Computed values

triclinic Sr2MnGaS5 in P1, no. 1; r2SCAN; centroid of the occupied S 3p PDOS (E_VBM = 0) -2.29 eV
monoclinic CsNaPbS2 in C2/m, no. 12; r2SCAN+rVV10; centroid of the occupied S 3p PDOS (E_VBM = 0) -1.41 eV
RbYZnBr6 in P312; r2SCAN+rVV10; centroid of the occupied Br 4p PDOS (E_VBM = 0) -1.12 eV
orthorhombic Cs2RbYCl6 in Pmmn, no. 59; r2SCAN+rVV10; centroid of the occupied Cl 3p PDOS (E_VBM = 0) -0.85 eV
monoclinic K2Cu2USe4 in C2/m, no. 12; r2SCAN+rVV10; centroid of the occupied U 5f PDOS (E_VBM = 0) -0.88 eV; number of 4p electrons per selenium atom in filled states 4.8; centroid of the occupied Se 4p PDOS (E_VBM = 0) -3.33 eV
rhombohedral PbZnIn2Br6 in R-3, no. 148; r2SCAN+rVV10; centroid of the occupied In 5s PDOS (E_VBM = 0) -2.11 eV; number of 5p electrons per indium atom in filled states 0.8; number of 4p electrons per bromine atom in filled states 5.5; centroid of the occupied Br 4p PDOS (E_VBM = 0) -2.20 eV
tetragonal ordered TlI0.5Br0.5 in P4/mmm, no. 123; r2SCAN+rVV10; centroid of the occupied Br 4p PDOS (E_VBM = 0) -2.07 eV
orthorhombic K2Pa2S5 in Cmce, no. 64; r2SCAN+rVV10; centroid of the occupied S 3p PDOS (E_VBM = 0) -3.74 eV
NpS2Br2 in C2/m; r2SCAN+rVV10; centroid of the occupied Br 4p PDOS (E_VBM = 0) -2.39 eV
monoclinic RbNa2In3I6 in C2/m, no. 12; r2SCAN+rVV10; centroid of the occupied I 5p PDOS (E_VBM = 0) -2.13 eV
orthorhombic Cs2ZnZrS4 in Fddd, no. 70; r2SCAN+rVV10; centroid of the occupied S 3p PDOS (E_VBM = 0) -1.27 eV
monoclinic ordered K1.5Na0.5NpSe3 in C2/m, no. 12; r2SCAN+rVV10; centroid of the occupied Se 4p PDOS (E_VBM = 0) -1.52 eV
triclinic RbAg2NbBr8 in P-1, no. 2; r2SCAN+rVV10; centroid of the occupied Br 4p PDOS (E_VBM = 0) -2.88 eV
monoclinic K2PuBr2Cl4 in C2/m, no. 12; r2SCAN+U; centroid of the occupied Br 4p PDOS (E_VBM = 0) -0.96 eV; number of 3p electrons per chlorine atom in filled states 5.4; centroid of the occupied Cl 3p PDOS (E_VBM = 0) -1.64 eV
orthorhombic SrAg2SnS4 in I222, no. 23; r2SCAN; centroid of the occupied S 3p PDOS (E_VBM = 0) -3.78 eV
rhombohedral RbCeIn2Cl6 in R3, no. 146; r2SCAN+U; centroid of the occupied In 5s PDOS (E_VBM = 0) -2.46 eV; number of 5p electrons per indium atom in filled states 0.7; number of 3p electrons per chlorine atom in filled states 5.5; centroid of the occupied Cl 3p PDOS (E_VBM = 0) -2.97 eV